Computed values

V_N near the Al2O3/GaN(0001) interface (in GaN, 3.5 Å from interface 2 (GaN (000-1), N face, against Al2O3), 4 Ga neighbours) was studied in HSE06 hybrid DFT (remark: one site in one model; a metastable level; this method missed its lab check), where its thermodynamic charge transition level ε(+2/+1) referenced to the GaN valence band maximum equals 0.60 eV, its Ec − E(+2/+1), GaN equals 2.61 eV, its Fermi level above the amorphous Al2O3 VBM at which charge states +2 and +1 have equal formation energy equals 2.07 eV, its trap level (+2/+1) below EC of a-Al2O3 equals 3.37 eV, its thermodynamic charge transition level ε(+1/0) referenced to the GaN valence band maximum equals 3.09 eV and its Ec − E(+1/0), GaN equals 0.12 eV.
the reaction Ru(dmbd)(CO)3(g) → Ru(s) + dmbd(g) + 3 CO(g) (dmbd: 2,3-dimethylbutadiene) was studied in RPBE//rev-vdW-DF2 (remark: this method missed its lab check, putting depositions too far uphill), where its reaction energy from total electronic energies equals 2.47 eV, its Gibbs free energy of reaction at 200 °C and 1 bar partial pressure of each gas equals 0.16 eV, its Gibbs free energy of reaction at 300 °C and 1 bar partial pressure of each gas equals -0.28 eV and its Gibbs free energy of reaction at 400 °C and 1 bar partial pressure of each gas equals -0.71 eV.
Within optB88-vdW//rev-vdW-DF2, SiH3Br adsorbed on Si-terminated ZrSi2(021) (axes c < a < b) (remark: the same calculation in rev-vdW-DF2 missed its lab check) is found to have a surface binding energy of the adsorbate, Eb (negative if bound) of -0.55 eV and a ΔE_form with SiH4, HBr and H2 gases as the energy reference of -1.31 eV.
Within harmonic transition-state theory on r2SCAN+rVV10//rev-vdW-DF2, the bond-breaking step that turns adsorbed AlH2Br into adsorbed AlHBr plus hydrogen adatom on Al/Sc-terminated Al3Sc(111) (remark: the same calculation in rev-vdW-DF2 missed its lab check on barriers) is found to have a decadic logarithm of the forward rate coefficient in s⁻¹ at 200 °C of 13.0, a decadic logarithm of the forward rate coefficient in s⁻¹ at 300 °C of 13.1, a decadic logarithm of the forward rate coefficient in s⁻¹ at 400 °C of 13.1, a log10(k_rev/s⁻¹) at 300 °C, per site at unit coverages of 8.8 and a reactive sticking coefficient at 300 °C (log10) of 0.0.
Within r2SCAN with semicore states, an O atom (bonded to 3 Ga and 1 Zn at 1.88 to 2.11 Å) in a-In–Ga–Zn–O with cation ratio In:Ga:Zn = 1:4:1 (pristine, quenched model 1) (remark: such values missed their lab check; a learned potential made the glass) is found to have a C_Q(¹⁷O) of -1.94 MHz.
MoSi2-type Hf2Cu (r2SCAN-relaxed structure) was studied in HSE06 + Boltzmann transport with a constant mean free path (remark: not checked against measurements), where its transverse orbital magnetoresistance ratio averaged over three axes for field times mean free path of 100 T nm equals 1.7 %, its transverse orbital magnetoresistance ratio averaged over three axes for field times mean free path of 1000 T nm equals 50 %, its orbital magnetoresistance with field parallel to current (average of three axes, B times mean free path = 100 T nm) equals 0.99 % and its orbital magnetoresistance with field parallel to current (average of three axes, B times mean free path = 1000 T nm) equals 17 %.
Within r2SCAN meta-GGA, an In atom (bonded to 5 O; 3.23 Å from the defect) at interstitial H (charge +1; as a hydroxyl; nearest metals In at 2.9 Å, In at 2.9 Å, In at 2.9 Å, In at 3.1 Å and In at 3.1 Å) in glassy In2O3 (remark: not checked against measurements; a learned potential made the glass; without the cell's charged background, about 0.2 eV higher per unit of positive charge; with the core hole its sign may differ) is found to have an initial-state In 1s core-level shift (CLS) from the mean In binding energy in the defect-free film of -0.06 eV and an initial-state contribution to the In 1s binding energy shift, referenced to the same atom with no defect present of 0.04 eV.
Within r2SCAN+rVV10, CH3F adsorbed on Ir(111), with a quarter layer of O in fcc hollows (2×2) (coverage 0.98 per nm², intact) is found to have an energy cost of deforming the surface to its adsorbed geometry of 0.02 eV, a deformation energy of the adsorbate of 0.02 eV, an interaction energy (E_int) of the distorted fragments, adsorbate and surface of -0.53 eV, an Ec^nl contribution to E_ads of -0.22 eV, an adsorption-induced change in zero-point energy of 0.03 eV and a largest harmonic wavenumber of the adsorbed species of 3155 cm⁻¹.
An In atom (bonded to 5 O; to 6 O without the defect; 3.33 Å from the defect) at an O vacancy holding one H (charge +1; as H on metal; the missing O was bonded to 3 In and 1 Ga; nearest metals In at 2.0 Å, Ga at 2.0 Å, In at 2.7 Å, In at 3.3 Å and Ga at 3.6 Å) in a-In–Ga–Zn–O with cation ratio In:Ga:Zn = 2:1:1 was studied in HSE06 on r2SCAN geometries (remark: such values missed their lab check, which had only other elements; a learned potential made the glass), where its ¹¹⁵In C_Q equals -334 MHz.
Within r2SCAN meta-GGA, interstitial hydrogen in amorphous indium zinc oxide (In:Zn = 1:1) (mean over sites, Fermi level at the conduction band minimum, against ½H2) (remark: a learned potential made the glass; not checked against measurements) is found to have an E_form, charge state +1 of -1.20 eV.
LiTaO3 (lithium tantalate) [R3c] (LiNbO3 structure, under uniaxial tensile stress along [10-11]) was studied in r2SCAN meta-GGA, where its ΔV/V0 at 12.5% tensile strain equals 9.9 %.
the gas-phase reaction YCl2I → YCl2 + I was studied in PBE0-D3(BJ) (remark: not checked against measurements), where its reaction enthalpy for bond cleavage at 298 K equals 367.1 kJ mol⁻¹ and its reaction entropy at 298 K and 1 bar equals 124 J/(mol K).
Within RPBE//rev-vdW-DF2, surface decomposition of AlHCl2* to AlHCl* + Cl* on the Al termination of Al3Ti(110) is found to have an activation energy from the adsorbed reactant of 0.30 eV and an ETS relative to the gas-phase reactant of -0.97 eV.
one Nb atom on free-standing monolayer 1H-MoSe2 with two neighbouring empty Se columns was studied in rev-vdW-DF2 on r2SCAN+rVV10 geometries (remark: the same calculation in r2SCAN+rVV10 missed its lab check), where its E_sheet + E_free atom − E_sheet+atom at the most stable site equals 6.98 eV, its transition-state energy relative to the isolated atom, for passage through the sheet equals -6.25 eV, its ΔE at the most stable site, relative to an adatom on the defect-free sheet equals -4.52 eV and its ETS for penetration vs. adatom on the pristine sheet equals -3.79 eV.
Within CCSD(T)//ωB97X-D3(BJ), the gas-phase dissociative electron attachment e⁻ + HfCl(OMe)2 → Hf(OMe)2⁻ + Cl (remark: not checked against measurements) is found to have a thermodynamic energy threshold E_thr at 0 K of 4.84 eV.
AsEt3 adsorbed on α-cristobalite SiO2(101) with 4.9 single silanols per nm² (coverage 0.61 per nm², intact) was studied in HSE06-D3//r2SCAN+rVV10 (remark: the same calculation in r2SCAN+rVV10 missed its lab check), where its adsorption energy, negative when adsorption is favourable equals -0.82 eV.
V_O near the a-Al2O3/a-InGaZnO4 interface (1.4 Å into the amorphous Al2O3 from interface 2, total charge 0, reaction: the O vacancy + H2 → 2 H on its cations) was studied in r2SCAN+rVV10 + transition-state theory with a kT/h prefactor (remark: one path at one site in one model; not checked against measurements), where its decadic logarithm of the forward rate constant in 1/s, corrected for zero-point energy, at 125 °C equals -2.7, its decadic logarithm of the forward rate constant in 1/s, corrected for zero-point energy, at 400 °C equals 3.9, its log10 of the ZPE-corrected reverse rate constant in s⁻¹ at 125 °C equals -10.9 and its log10 of the ZPE-corrected reverse rate constant in s⁻¹ at 400 °C equals -0.9.
Within r2SCAN+rVV10//rev-vdW-DF2, cyclo[CH(SiCl)CHCHCHCH]* → C5H5* + SiCl* on the Si-terminated IrSi(011) surface (b < a < c) (remark: not checked against measurements) is found to have a ΔEr (each adsorbed species calculated separately) of 0.49 eV.
An H atom (neighbours Ga at 1.59 Å (which has 3 O), Zn at 2.13 Å (4 O), In at 2.21 Å (5 O); nearest O at 2.62 and 2.69 Å) at an O vacancy holding one H (charge -1; as H on metal; the missing O was bonded to 2 In, 1 Ga and 1 Zn; nearest metals Ga at 1.8 Å, Zn at 1.9 Å, In at 2.3 Å, In at 3.5 Å and In at 3.6 Å) in amorphous InGaZnO4 (cooled at 270 K/ps) was studied in LAK on r2SCAN geometries (remark: such values missed their lab check, which had only other elements; a learned potential made the glass; metals trap two of the electrons, and in HSE06 such forms are almost never as stable as charge +1; includes a lasting rearrangement of the glass), where its C_Q (e²qQ/h) of ²H equals 0.072 MHz and its asymmetry parameter η of the electric field gradient tensor equals 0.23.
Within transition-state theory on HSE06-D3(BJ) on r2SCAN+rVV10 geometries, a single silicon atom on an unsupported h-BN monolayer missing one nitrogen atom (the relaxed defect's two sides differ, and one is called the upper) (remark: not checked against measurements; only between two bound sites, not for getting free; leaving the opening costs more; rough, by a factor of ten or more; no tunnelling) is found to have a log10 of the rate of crossing the barrier through the sheet in s⁻¹ (from where it lands from above, 25 °C) of -32.4 and a log10 of the rate of crossing the barrier through the sheet in s⁻¹ (from where it lands from above, 400 °C) of -7.3.
Within PBE0-D3(BJ)//ωB97X-D3(BJ), SiH2FCl → SiHFCl + H (gas phase) (remark: not checked against measurements) is found to have a ΔE_diss(0 K) of 3.77 eV.
Within ωB97M-V//r2SCAN+rVV10, the ligand transfer F* + SiCl2(CH3)2 → Cl* + SiFCl(CH3)2, which hands Cl to a top Mg atom (originally bonded to 5 F) on MgF2(110) (1.58 nm² cell) (remark: r2SCAN+rVV10 missed its lab check on barriers; the ligand ends on another atom) is found to have an Ea,overall (largest rise from any state to a later one, incl. desorption) of 0.90 eV.
Within r2SCAN meta-GGA, germanium (space group Fd-3m) substitutionally doped with indium to 8.1×10²⁰ atoms/cm³ (1.85 atomic percent) (neutral dopant in a -43m configuration, repeated periodically, cell clamped at the dopant-free r2SCAN lattice) (remark: not checked against measurements) is found to have a mean radius R1 of the first coordination shell of In of 2.549 Å, an off-site displacement of the indium atom of 0.00 Å and an average nearest-neighbor distance of the replaced atom in the undoped crystal of 2.458 Å.
Within rev-vdW-DF2, CH2C adsorbed on Ni/Si-terminated NiSi(111) is found to have a Bader charge on the adsorbate (net) of -2.04 e, a work-function difference between the surface with and without the adsorbate, one adsorbate per 1.16 nm² of -0.19 eV and a highest-frequency harmonic mode of the adsorbate of 3005 cm⁻¹.